Computed values

| crystal | space group | system | lab value | theory | result |
|---|---|---|---|---|---|
| ZnSnO2 | P4/nmm, No. 129 | at p = 16 GPa | - | rev-vdW-DF2 | density 6.880 g/cm³; mean distance to the nearest neighbour 2.096 Å; shortest distance from Sn to its first shell of neighbours 2.213 Å; longest distance from Sn to its first shell of neighbours 2.213 Å; change in volume -23.70 % |
| W2ReO9 | P4/mmm, No. 123 | - | - | PBEsol | density 7.069 g/cm³; mean distance to the nearest neighbour 1.889 Å; lattice constant a 3.793 Å; lattice constant c 11.39 Å; mean distance from the Re site to its 6 nearest neighbours 1.887 Å |
| CuZr | R-3m, No. 166 | - | CuZr (amorphous): density 7.3 g/cm³ (metallic glass) | PBEsol | density 7.388 g/cm³; mean distance to the nearest neighbour 2.810 Å; lattice constant a 3.019 Å; lattice constant c 13.22 Å; shortest distance from Cu to another atom 2.810 Å |
| LaTiNO2 | Pmma, No. 51 | - | - | PBEsol | density 6.383 g/cm³; mean distance to the nearest neighbour 2.072 Å; lattice constant a 5.589 Å; lattice constant b 3.833 Å; lattice constant c 5.652 Å; shortest distance from Ti to another atom 1.911 Å |